Computed values

r2SCAN+rVV10, without spin-orbit coupling, at 300 K predicts that monoclinic GeSiTe<sub>3</sub> (C2/m, #12) has a density-of-states mass of the electrons of 0.78 mₑ and a density-of-states mass of the holes of 1.13 mₑ.

r2SCAN, without spin-orbit coupling, at 300 K predicts that MgS (F-43m) has a density-of-states mass of the electrons of 0.28 mₑ and a density-of-states mass of the holes of 6.20 mₑ.

r2SCAN meta-GGA gives Na2Se2O7 (P-1) a density-of-states mass of the electrons of 0.64 mₑ, a density-of-states mass of the holes of 7.83 mₑ, an electrons' least distance to the next band, among the states near their edge of 1.02 eV, an electron mass in the lightest direction of 0.59 mₑ, an electron mass in the heaviest direction of 0.71 mₑ and a distance from the electrons' edge to the other spin's of 0.00 eV.

a calculation of effective masses (r2SCAN on HSE06's structure, without spin-orbit coupling) gives tetragonal SrTa<sub>2</sub>Sb<sub>2</sub>O<sub>9</sub> (I4/mmm, #139) a density-of-states mass of the electrons of 0.82 mₑ, a density-of-states mass of the holes of 5.50 mₑ, a mean hole mass of 3.76 mₑ, an electrons' least distance to the next band, among the states near their edge of 0.00 eV, an electron mass in the lightest direction of 0.41 mₑ and an electron mass in the heaviest direction of 3.67 mₑ.

r2SCAN meta-GGA gives Lu3B5O12 (Pmna) a density-of-states mass of the electrons of 1.06 mₑ, a density-of-states mass of the holes of 8.58 mₑ, an electrons' least distance to the next band, among the states near their edge of 0.15 eV, an electron mass in the lightest direction of 0.99 mₑ, an electron mass in the heaviest direction of 1.25 mₑ and a distance from the electrons' edge to the other spin's of 0.00 eV.

r2SCAN, at 300 K gives tetragonal DyAgTe<sub>2</sub> (P-42<sub>1</sub>m, #113) a density-of-states mass of the electrons of 0.74 mₑ and a density-of-states mass of the holes of 0.45 mₑ.

a calculation of effective masses (r2SCAN on HSE06's structure, without spin-orbit coupling) gives triclinic WSb<sub>14</sub>O<sub>24</sub> (P1, #1) a density-of-states mass of the electrons of 3.43 mₑ, a density-of-states mass of the holes of 11.47 mₑ, a mean hole mass of 38.52 mₑ, an electrons' least distance to the next band, among the states near their edge of 0.12 eV, an electron mass in the lightest direction of 1.71 mₑ and an electron mass in the heaviest direction of 4.85 mₑ.

r2SCAN+rVV10 predicts that Sn3WO6 (C2/c) has a density-of-states mass of the electrons of 2.28 mₑ, a density-of-states mass of the holes of 7.76 mₑ, an electrons' least distance to the next band, among the states near their edge of 0.07 eV, an electron mass in the lightest direction of 1.23 mₑ, an electron mass in the heaviest direction of 2.04 mₑ and a distance from the electrons' edge to the other spin's of 0.00 eV.